Computed values

crystal  symmetry  functional  total magnetic moment per atom [μ_B/atom]
marcasite-type RuN<sub>2</sub>  -  GGA-PBEsol  0.0
monoclinic AgGe<sub>2</sub>As<sub>3</sub>  Cc  r²SCAN  0.0
orthorhombic Sr<sub>2</sub>CuZn<sub>2</sub>  Cmcm  r2SCAN+rVV10  0.0
orthorhombic Cr<sub>3</sub>Rh<sub>5</sub>  Amm2  r²SCAN  0.2
orthorhombic Nb<sub>2</sub>NiSi<sub>2</sub>  Immm  r²SCAN  0.0
inverse spinel NiAl<sub>2</sub>O<sub>4</sub>  Imma  r2SCAN+U+rVV10  0.0
FeCo4Ga5  P4/mmm  r²SCAN  0.0
tetragonal Ga<sub>16</sub>Ge<sub>7</sub>CS<sub>8</sub>  I-4  r2SCANh  0.0
cubic Lu<sub>3</sub>Al<sub>5</sub>O<sub>12</sub>  Ia-3d  r²SCAN  0.0
KZr2(AsO4)3  R-3c  r²SCAN  0.0
orthorhombic BaCO<sub>2</sub>  Imm2  r²SCAN  0.0
monoclinic BiTeSe  P2<sub>1</sub>/c  r²SCAN  0.0
trigonal Pd<sub>2</sub>CdIn<sub>2</sub>  P-3m1  r²SCAN  0.0
SrBi2  C2/m  r2SCAN+rVV10  0.0
1T-HfTe2  P-3m1  r2SCAN+rVV10  0.0
rhombohedral Pt<sub>2</sub>Te<sub>3</sub>  R-3m  r2SCAN+D4  0.0